* Sn-doped 2H-MoS₂ (P63/mmc) with 4.17% of Mo sites substituted (7.7×10²⁰ cm⁻³), bulk layered host, neutral dopants in periodic supercell geometry, lattice held at undoped r2SCAN+rVV10 values, site sym. mm2, w/o SOC: LAK on r2SCAN+rVV10 geometries (remark: not checked against measurements; another form is close in energy, and other methods may prefer it) undoped-host energy of the K conduction-band valley measured from the conduction band minimum 0.039 eV, Δ(E_K − E_CBM) of the conduction valley at K on doping 0.058 eV